Calculated properties

formula, system, method, remark, result
an O vacancy in amorphous In-Zn oxide (In:Zn = 1:1), "25 sampled sites that can trap electrons, Fermi level at the conduction band minimum", HISS, a learned potential made the glass; not checked against measurements, fraction of sites for which q = +2 is the stable charge state 56 %; fraction of sites for which q = 0 is the stable charge state 44 %
"missing oxygen atom in amorphous In-Sn-Zn oxide with In, Sn and Zn in the atomic ratio 1:1:1", "over 23 sampled electron-trap-capable sites, EC − EF = 0 eV", HISS, a learned potential made the glass; not checked against measurements, fraction of sites for which q = +2 is the stable charge state 70 %; fraction of sites for which q = 0 is the stable charge state 30 %
"missing oxygen atom in amorphous In-Sn-Zn oxide with In, Sn and Zn in the atomic ratio 4:1:1", "over 21 sampled electron-trap-capable sites, EC − EF = 0 eV", r2SCAN, a learned potential made the glass; not checked against measurements, fraction of sites for which q = +2 is the stable charge state 100 %